Simulation summary

- low-density amorphous InGaZnO4 (5.24 g/cm³), H atom (neighbours Ga at 1.59 Å (which has 3 O), Zn at 1.81 Å (2 O); nearest O at 2.75 and 2.79 Å) at an O vacancy with one H 2.5 Å away (charge -1; as H on metal; the missing O was bonded to 1 In and 2 Zn; the metals nearest to the vacant site are Zn at 1.2 Å, In at 1.9 Å, Zn at 2.8 Å, Ga at 3.1 Å and Ga at 3.4 Å): HSE06 on r2SCAN geometries (remark: such values missed their lab check, which had only other elements; a learned potential made the glass; metals trap two of the electrons, and in HSE06 such forms are almost never as stable as charge +1) quadrupole coupling C_Q of ²H 0.067 MHz, field-gradient asymmetry η 0.46
- clean InP(111)A-2×2, reaction CCl4(g) → CCl3* + Cl* (dissociative adsorption; CCl3 goes to the P atom and Cl to the In atom) at two bonded surface atoms (bare In and bare P), 1.80 nm² cell: rev-vdW-DF2//r2SCAN+rVV10 (remark: r2SCAN+rVV10 missed its lab check on barriers) activation barrier (from the adsorbed state) 0.45 eV, transition-state energy (relative to the separated reactants) 0.05 eV, reverse barrier 1.00 eV, overall barrier (largest rise from any state to a later one) 0.45 eV
- dissociation of adsorbed RhCl₃ into adsorbed RhCl₂ and Cl on B-precovered Rh(111) (23.8 B atoms per nm²), surface cell area 1.01 nm²: RPBE//rev-vdW-DF2 (remark: the layer has a lower arrangement that the search missed; the saddle has no imaginary mode on a rigid slab; the surface itself rearranges; counts from the reactant's rearranged layer; the saddle is mainly another motion than the bond's breaking; the clean surface's value is doubtful) energy of the transition state less that on the clean surface, both relative to the gas -1.57 eV
- Si0.5Ge0.5(100)-(2×1):H (one H bonded to each dimer atom), band of the N-C stretch of CH2 bonded to C and N (mixed with the N-C stretch of CH3 bonded to N; the higher in wavenumber of 2 such; 3 modes per cell) at the reacting site after the step Si-H* + Hf(NEtMe)4 → Si-Hf(NEtMe)3* + HNEtMe, 1.2 nm² cell: PBEsol (remark: one random arrangement of the alloy; the product may have lower forms) harmonic wavenumber (intensity-weighted mean) 1166 cm-1
- ferroelectric orthorhombic hafnium oxide, Sr–Sr complex (Sr(Hf)–Sr(Hf)), charge 0, spin 1, about C1 symmetry, nucleus: Sr with 8 O at 2.31 to 3.09 Å, part of the defect, 3.35 Å from the atom with the most spin: r2SCAN on HSE06 geometries (remark: the electron may be partly the host's own) quadrupole coupling eQVzz/h of ⁸⁷Sr -58.1 MHz, net spin on the atom (in its Voronoi cell) 0.000 electrons
- W(110) (clean surface), Ti atom (in ClTi; bonded to Cl, and to 4 W of the surface) of the adsorbed product of the step TiCl2* → TiCl* + Cl* (earlier: TiCl4 dissociates at its bond to Cl, then the fragment gives Cl to the face), coverage 0.88 per nm²: r2SCAN+rVV10 (remark: the product may have lower forms) bond length Ti-Cl 2.32 Å, shortest bond length Ti-W (to the surface) 2.58 Å, longest bond length Ti-W (to the surface) 2.99 Å, height above the adsorbate-free surface's top heavy atom 2.0 Å
- Ta(CH3)3(NH2)Cl2 on N-terminated ε-TaN(10-11): rev-vdW-DF2 (remark: a bond is so stretched that an adsorbate may be little more than its pieces; a pose with a barely broken bond is lower; some starts fell apart, so it may be short-lived) longest Ta-C bond length within the adsorbate 2.26 Å
- FeAl (iron monoaluminide) (#221), in tension along [100], other stresses relaxed: r²SCAN (remark: a lower, probably false magnetic state was set aside; run without spin, though a magnetic state lies lower at the highest stress; past the first instability in r2SCAN) transverse strain (perpendicular to the load and to [010], at 7.5% tensile strain) -2.3 %, transverse strain (perpendicular to the load and to [010], at 10% tensile strain) -3.0 %, transverse strain (perpendicular to the load and to [010], at 12.5% tensile strain) -3.6 %, transverse strain (perpendicular to the load and to [010], at 15% tensile strain) -4.2 %, transverse strain (perpendicular to the load and to [010], at 17.5% tensile strain) -4.8 %, transverse strain (perpendicular to the load and to [010], at 20% tensile strain) -5.7 %
- amorphous In-Ga mixed oxide with a molar In-to-Ga ratio of 1:1, O atom (bonded to 1 In and 2 Ga; 2.52 Å from the defect) at an O vacancy holding one H (charge +1; as H on metal; the missing O was bonded to 3 Ga; nearest metals Ga at 1.7 Å, Ga at 2.0 Å, Ga at 2.3 Å, Ga at 3.3 Å and In at 3.5 Å): LAK on r2SCAN geometries (remark: such values missed their lab check; a learned potential made the glass) quadrupole coupling C_Q of ¹⁷O 5.48 MHz
- polar orthorhombic (Pca21) Hf0.5Zr0.5O2 with Ba on 6.25% of the cation sites and compensating vacancies on 3.12% of the O sites, clamped to the polar phase's (111) plane at 0% biaxial strain, in its own lowest orientation, one quasi-random Hf15Zr15Ba2O62 cell: r2SCAN+rVV10 (remark: not checked against measurements) energy relative to the polar Pca21 film 0.0 meV per formula unit
- hydroxylated α-cristobalite SiO2(101) (4.9 OH/nm², single silanols), etch step (*O)3SiF + HCl(g) + NH3(g) → (*O)2SiClF + *OH + NH3(g) (HCl breaking the Si-O back bond, with NH3 as the proton's relay), 1.63 nm² cell: r2SCAN+rVV10 zero-point correction to the reaction energy (from the separated reactants to the separated products) 0.12 eV
- Aurivillius-phase SrBi2Ta2O9 (Cmc21), C on Ta's site: DD-RSH-CAM (remark: this method missed its lab check) highest stable charge 3 e, lowest stable charge -1 e
- silicon substituted for carbon near the interface of SiO2 with the (11-20) face of 4H-SiC, 6.8 Å into the 4H-SiC from interface 1, at a site bonded to 4 Si: HSE06 (remark: one site in one model) net spin moment (charge state +1) 1 μB, length of the Si atom's shortest bond, to Si (charge state +1) 2.161 Å, intrinsic atomic orbital (IAO) charge of the Si atom (charge state +1) -0.12 e, largest Hirshfeld spin of one atom, on Si (charge state +1) 0.23 μB
- SiH2CH3 adsorbed on Si-terminated PtSi(011) (axes b < a < c) precovered with 3.8 CH2CHCH2 per nm², 1.58 nm² cell: RPBE//rev-vdW-DF2 (remark: the same calculation in rev-vdW-DF2 missed its lab check on clean surfaces) formation energy (against CH4(g), SiH4(g) and H2(g)) 0.45 eV, change in adsorption energy from the clean surface (positive if weaker) 0.68 eV
- elementary step CH3OH(ad) → CH3O(ad) + H(ad) on acac-modified Mo(110) (ligand density 2.3 nm⁻²), 1.75 nm² cell, acac: acetylacetonate: RPBE//rev-vdW-DF2 (remark: the layer has a lower arrangement that the search missed; the barrier may be too high, as the path starts above the reactants' lowest state) activation barrier from the adsorbed reactant 0.53 eV, reverse activation barrier from the separately adsorbed products 1.57 eV
- initially clean Al(111) with 1.2 H atoms added per nm², recoil ejection of AlH from the surface, kick along the outward normal to the group AlH as a whole, which has 9 Al-Al and 2 H-Al bonds to the surface and whose Al lies 0.86 Å below the highest atom, 0.83 nm² cell at 0 K, one trajectory after a recoil of 4.734 eV, the departing fragment being the kicked atoms with any ligands that hung on them, less any that have broken away: r2SCAN molecular dynamics rise of the departing fragment (at 80.79 fs) 3.52 Å, rise of the departing fragment (at 99.16 fs) 4.09 Å, rise of the departing fragment (at 122.45 fs) 4.59 Å
- gas-phase ion-pair formation e⁻ + Ru(allyl)I(CO) → Ru(allyl)I⁻ + CO⁺ + e⁻: CCSD(T)//ωB97X-D3(BJ) (remark: not checked against measurements; some of this molecule's thresholds have a large triples correction) thermochemical threshold energy at 0 K 14.14 eV
- wurtzite AlN (P63mc), Be on Al's site next to Zr on Al's site, in its lowest form at each charge: DD-r2SCAN (remark: not checked against measurements) lowest principal value of the elastic dipole (positive if it expands the crystal) (charge 0) -0.2 eV, middle principal value of the elastic dipole (positive if it expands the crystal) (charge 0) 8.0 eV, highest principal value of the elastic dipole (positive if it expands the crystal) (charge 0) 8.6 eV
- interstitial B at the Si-terminated CoSi2(111) ∥ N-terminated WC-prototype TaN(0001) coincidence interface, one solute atom per 0.86 nm², matched at 7:12 surface cells, rotated by 10.9°, TaN strained by -2.2% and -2.2%: r²SCAN (remark: this method missed its lab check; an idealized interface, with no sites tried inside the TaN; it's nearly two separate defects in one place; a lower structure may exist; the clean interface may be only metastable; on the faces it's nearly two separate defects; the conductor would break within itself first; the fracture surfaces are metastable) Rice-Wang change in the work of separation per solute atom (negative if embrittling) (solute on the CoSi2 fracture surface) 0.63 eV, change in the work of separation per area (solute on the CoSi2 fracture surface) 0.12 J/m²
- Ru (ruthenium) (#194), (0001) cleavage through a layer of substitutional Ta on Ru sites, 7.9 Ta per nm² or 1 per 2 primitive cells of the plane, neutral cell, cut between atomic planes 2.13 Å apart: r²SCAN traction (at a rigid opening of 0.25 Å) 29.1 GPa, traction (at a rigid opening of 0.45 Å) 37.0 GPa, traction (at a rigid opening of 0.59 Å) 38.1 GPa, traction (at a rigid opening of 0.65 Å) 37.9 GPa, traction (at a rigid opening of 0.9 Å) 34.1 GPa, traction (at a rigid opening of 1.4 Å) 22.1 GPa
- (110)-oriented CuI surface, reaction Cu* + I* + 2 pyridine(g) → Cu vacancy + CuI(py)2(g) (py = pyridine) at a top Cu atom (originally bonded to 3 I), 1.52 nm² cell: HSE06-D3(BJ)//r2SCAN+rVV10 (remark: not checked against measurements; includes a rearrangement of the surface; the vacancy's form may be peculiar to r2SCAN+rVV10) overall reaction energy per atom removed 2.12 eV
- alpha-alumina (#167), substitutional As on the Al site, net spin 1 μB at charge +1 and 0 μB at charge 0: HISS (remark: one charge is never the lowest (negative U)) mass-weighted displacement ΔQ between the charge states (+1/0) 1.50 amu^½ Å, largest displacement of an atom between the charge states (+1/0) 0.15 Å
- polar orthorhombic (Pca21) ZrO2 with Ba on 6.25% of the cation sites and Ta on 12.5% of the cation sites, stress-free, one quasi-random Zr26Ta4Ba2O64 cell, single domain, axis 1 the long one and 3 along the polarization as counted from fluorite: PBEsol (remark: not checked against measurements) elastic constant C11 301 GPa, elastic constant C22 320 GPa, elastic constant C33 307 GPa, elastic constant C23 108 GPa, elastic constant C13 92 GPa, elastic constant C12 121 GPa
- wet chemical oxidation of the In-As bond in InAs (cluster model In(OH)2(H2O)-AsH2) by aqueous H2O2, 4 further explicit waters, etchant at 1 mol/L, multistep oxidation: PBE0-D3(BJ)/SMD//B3LYP-D4 (remark: this method missed its lab check; the change with temperature is unreliable; B3LYP-D4 and ωB97M-V disagree, so the saddle may be misplaced; the metal has fewer neighbors than in many solids, so may react far more easily than its film; the metal may hold too few waters; ωB97M-V's barriers on metals are below measured ones) log10 of the Eyring rate per bond in s⁻¹ (80 °C, 1 mol/L of etchant) -2.3
- a-InGaZnO (In:Ga:Zn = 3:1:1), O atom (bonded to 2 In and 1 Zn at 1.93 to 2.11 Å), defect-free, quenched sample 8: HSE06 on r2SCAN geometries (remark: such values missed their lab check; a learned potential made the glass) quadrupole coupling C_Q of ¹⁷O 4.31 MHz
- reaction Ru(EtCp)2(g) + AlH(CH3)2(g) → RuAl(s) + 14/3 CH3CCH(g) + 5/12 C2H4(g) + 7/6 CH4(g): rev-vdW-DF2 (remark: this method missed its lab check, putting depositions too far uphill) electronic reaction energy 6.37 eV, reaction free energy with each gas at 1 bar (200 °C) 2.62 eV, reaction free energy with each gas at 1 bar (300 °C) 1.90 eV, reaction free energy with each gas at 1 bar (400 °C) 1.19 eV
- a-InGaZnO (In:Ga:Zn = 1:1:2), O atom (bonded to 1 Ga and 3 Zn; 3.10 Å from the defect) at interstitial H (charge -1; as a hydroxyl; nearest metals Zn at 2.5 Å, Zn at 2.5 Å, Zn at 2.7 Å, Ga at 2.8 Å and In at 3.1 Å): HSE06 on r2SCAN geometries (remark: such values missed their lab check; a learned potential made the glass; it may ionize in a larger cell; metals trap two of the electrons, and in HSE06 such forms are almost never as stable as charge +1; includes a lasting rearrangement of the glass) quadrupole coupling C_Q of ¹⁷O -3.54 MHz
- amorphous Ga-Zn mixed oxide with a molar Ga-to-Zn ratio of 2:1, O atom (neighbours Ga at 1.86 Å (which has 4 O), Ga at 1.89 Å (4 O), Ga at 1.95 Å (3 O); 3.18 Å from the defect) at an O vacancy (charge 0; the missing O was bonded to 2 Ga and 1 Zn; nearest metals Zn at 1.6 Å, Ga at 1.7 Å, Ga at 2.4 Å, Ga at 3.1 Å and Ga at 3.2 Å), 1 eV broadening, energy scale calibrated to ZnO's measured peak: r2SCAN with half a core hole (remark: not checked against measurements; a learned potential made the glass) peak cross-section of the O K-edge absorption (1st of 2 peaks) 1.47 Mb, peak cross-section of the O K-edge absorption (2nd of 2 peaks) 0.43 Mb
- amorphous Ga-Zn mixed oxide with a molar Ga-to-Zn ratio of 1:2, Ga atom (bonded to 4 O; 3.43 Å from the defect) at interstitial H (charge -1; as a hydroxyl; nearest metals Zn at 2.4 Å, Zn at 2.4 Å, Ga at 2.5 Å, Zn at 2.9 Å and Zn at 3.1 Å): LAK on r2SCAN geometries (remark: such values missed their lab check; a learned potential made the glass; metals trap two of the electrons, and in HSE06 such forms are almost never as stable as charge +1; includes a lasting rearrangement of the glass) quadrupole coupling C_Q of ⁷¹Ga -11.0 MHz
- zinc-blende gallium arsenide (#216), N–Ga complex (N(As)–Ga(As)), charge -1, Cs symmetry: HSE06 at r2SCAN's lattice (remark: the cell may be too small) mean distance from N to 4 Ga neighbours (for the defect's N, 64-site cell, one k-point) 2.062 Å
- bare Pt(111), ordered monolayer of the phosphonic acid C2H7O3P (R-PO(OH)2 → RPO3H* + ½ H2, R = ethyl): BEEF-vdW on rev-vdW-DF2 geometries (remark: not checked against measurements; a small difference, which magnifies errors; at one density or more, includes a rearrangement of the surface) reaction energy per added molecule (on going from 4.28 to 5.00 per nm², negative if favourable) 0.2 eV
- a-InGaZnO (In:Ga:Zn = 3:2:1), In atom (bonded to 5 O; 3.90 Å from the defect) at an O vacancy holding one H (charge -1; as H on metal; the missing O was bonded to 2 In and 1 Ga; nearest metals Ga at 1.9 Å, In at 2.3 Å, In at 2.3 Å, In at 3.3 Å and In at 3.5 Å): LAK on r2SCAN geometries (remark: such values missed their lab check, which had only other elements; a learned potential made the glass; it may ionize in a larger cell; metals trap two of the electrons, and in HSE06 such forms are almost never as stable as charge +1) quadrupole coupling C_Q of ¹¹⁵In 215 MHz